First-principles data

InGaZnO<sub>4</sub> quenched into the amorphous state at 3 K ps⁻¹, Zn atom (bonded to 5 O; 3.93 Å from the defect) at interstitial H (charge -1; as a hydroxyl; nearest metals In at 2.3 Å, Ga at 2.5 Å, In at 2.5 Å, Ga at 2.8 Å and Zn at 3.0 Å) | LAK on r²SCAN geometries (remark: such values missed their lab check; a learned potential made the glass; metals trap two of the electrons, and in HSE06 such forms are almost never as stable as charge +1) | quadrupole coupling C_Q of ⁶⁷Zn 24.3 MHz